{"formula": "ZrZn8Ge3Si4P16(101)", "sg": "I-4, no. 82", "xc": "DFT (r2SCAN)", "remark": "may be polar", "surface energy [J/m2]": 1.0}
{"formula": "Sc5Ir4Ag(001)", "sg": "P4/mmm, no. 123", "xc": "DFT (r2SCAN)", "surface energy [J/m2]": 1.2}
{"formula": "BiInTa2O8(010)", "sg": "P2/c, no. 13", "xc": "DFT (r2SCAN)", "surface energy [J/m2]": 0.8}
{"formula": "Sc3Ni2Ir(01-13)", "sg": "P-3m1, no. 164", "xc": "r2SCAN+rVV10", "surface energy [J/m2]": 1.8}
{"formula": "MgGa2SiN4(120)", "sg": "Pmn2_1, no. 31", "xc": "DFT-PBEsol", "surface energy [J/m2]": 1.8}
{"formula": "SrBi2(011)", "sg": "P2_1/m, no. 11", "xc": "DFT (r2SCAN)", "surface energy [J/m2]": 0.4}
{"formula": "Ba3Al2P4(111)", "sg": "Pnma, no. 62", "xc": "DFT (r2SCAN)", "surface energy [J/m2]": 0.7}
{"formula": "Fe12Rh(52-70)", "sg": "R-3, no. 148", "xc": "DFT (r2SCAN)", "surface energy [J/m2]": 2.5}
{"formula": "Cu2GeTe2S(13-1)", "sg": "Cc, no. 9", "xc": "r2SCAN+rVV10", "surface energy [J/m2]": 0.5}
{"formula": "Ba4Ag3In", "sg": "Pm", "case": "(210) surface", "xc": "DFT (r2SCAN)", "surface energy [J/m2]": 0.5}
{"formula": "half-Heusler NbCoSb(331)", "sg": "F-43m, no. 216", "xc": "r2SCAN+rVV10", "surface energy [J/m2]": 1.5}
{"formula": "Sc5Te4(110)", "sg": "I4/m, no. 87", "xc": "r2SCAN+rVV10", "surface energy [J/m2]": 0.5}
{"formula": "VMnGa5(120)", "sg": "Cmmm, no. 65", "xc": "DFT (r2SCAN)", "surface energy [J/m2]": 1.2}
{"formula": "Cs4SrSn3Se9(21-31)", "sg": "R3, no. 146", "xc": "r2SCAN+rVV10", "surface energy [J/m2]": 0.4}
{"formula": "Hg2InBi5(130)", "sg": "Cm, no. 8", "xc": "r2SCAN+rVV10", "remark": "perhaps lowered by a distortion", "surface energy [J/m2]": 0.5}
{"formula": "Nb5Mo5Si6", "sg": "Cm", "case": "(20-1) surface", "xc": "DFT (r2SCAN)", "surface energy [J/m2]": 2.5}
{"formula": "ErAuPb", "sg": "F-43m", "case": "(110) surface", "xc": "DFT (r2SCAN)", "surface energy [J/m2]": 1.2}
{"formula": "Hf2Ge(111)", "sg": "I4/mcm, no. 140", "xc": "DFT-PBEsol", "surface energy [J/m2]": 2.2}
{"formula": "Sr2CaWO6(10-1)", "sg": "P2_1/c, no. 14", "xc": "DFT (r2SCAN)", "surface energy [J/m2]": 1.2}
{"formula": "Sr2Rh3Ge", "sg": "R-3m", "case": "(01-12) surface", "xc": "DFT (r2SCAN)", "surface energy [J/m2]": 1.1}
{"formula": "Er3CuAl3Si2", "sg": "P-62m", "case": "(10-10) surface", "xc": "DFT (r2SCAN)", "surface energy [J/m2]": 1.3}
{"formula": "Mo3N2(10-11)", "sg": "R-3m, no. 166", "xc": "r2SCAN+rVV10", "surface energy [J/m2]": 3.0}
{"formula": "Ti6N5(10-1)", "sg": "C2/m, no. 12", "xc": "DFT (r2SCAN)", "surface energy [J/m2]": 1.7}
{"formula": "Cd31MnSe32(001)", "sg": "P-1, no. 2", "xc": "DFT (r2SCAN)", "surface energy [J/m2]": 0.3}
{"formula": "PrIrAl4Si2(101)", "sg": "P4/mmm, no. 123", "xc": "DFT (r2SCAN)", "surface energy [J/m2]": 1.2}
{"formula": "Cu8In7AlSe8S8(22-1)", "sg": "C2, no. 5", "xc": "DFT (r2SCAN)", "surface energy [J/m2]": 0.5}
{"formula": "ZnV2O4(211)", "sg": "Fd-3m, no. 227", "xc": "DFT (r2SCAN)", "surface energy [J/m2]": 1.6}
{"formula": "TiTc2Sb(100)", "sg": "Fm-3m, no. 225", "xc": "DFT (r2SCAN)", "surface energy [J/m2]": 2.3}
{"formula": "NiFe8Ga7Te8O48(021)", "sg": "C2, no. 5", "xc": "DFT (r2SCAN)", "surface energy [J/m2]": 1.0}
{"formula": "La27Pt17Cu(101)", "sg": "P1, no. 1", "xc": "DFT (r2SCAN)", "surface energy [J/m2]": 0.8}
{"formula": "LiMg6ScO8(112)", "sg": "P4/mmm, no. 123", "xc": "DFT (r2SCAN)", "surface energy [J/m2]": 2.8}
{"formula": "La5Si3(110)", "sg": "C2/m, no. 12", "xc": "DFT (r2SCAN)", "surface energy [J/m2]": 0.9}